| Crystal | Space group | Method | Formation energy per atom [eV/atom] |
|---|---|---|---|
| rhombohedral ScCa2BiO6 | R3 | SevenNet-0 (machine-learned potential) | -2.5 |
| tetragonal ScZr2Al | I-4m2 | PET-OMAD-S (machine-learned potential) | -0.3 |
| tetragonal LaY3Sc4Sb4 | I4mm | PBEsol | -0.9 |
| cubic ScZrRuIr | F-43m | PBEsol | -0.8 |
| tetragonal BaAl2Po4 | I422 | PBEsol | -0.6 |
| Ga6N2P2SbAs | P1 | HSE06 | -0.2 |
| orthorhombic ordered In0.8Al0.2Sb0.6As0.4 | Imm2 | r2SCAN | -0.3 |
| CuAu-type NbIr | - | RPA@r2SCAN | -0.6 |